The (010) face of Mn1 Rh3 Sc2 (Cmmm) (19.7 Å film) was studied in optB88-vdW, where its theoretical band gap equals 0.00 eV.

The (110) face of Al1 Co1 Cu1 Ir1 (F-43m) (4.1 Å film) was studied in HSE03, where its net moment equals 0.52 μB/atom.

Within HSEsol, BaW2O6 (C2/m) is found to have a theoretical band gap of 2.38 eV.

TaRu3 (P63/mmc) was studied in HSE06, where its volume equals 14.3 Å³/atom.

Within PET-OMat-S (machine-learned potential), the (100) face of Ir2 La5 Zn5 (C2/m) (5.7 Å film) is found to have a surface energy of 0.80 J/m2.

Within SOGGA, a neutral Te-on-S antisite in a sheet of InGaSTe (36-atom cell) (remark: doubtful) is found to have an ionization energy of 5.84 eV.

The (110) surface of CaY2Se4 (Imma) (8.7 Å film) was studied in MS1, where its electron affinity equals 3.18 eV.

Within PBEsol, P substituting for S in a sheet of Ta2S (1 in 8) (remark: doubtful) is found to have a work function of 4.09 eV.